In2SnI4 [Cmmm, orthorhombic] by r2SCAN+rVV10 with independent particles and HSE06's gap, where absorption reaches 1 per μm (remark: by direct transitions alone, 0.52 eV above the indirect gap) → photon energy at which the absorption coefficient reaches 1 μm⁻¹ 1.83 eV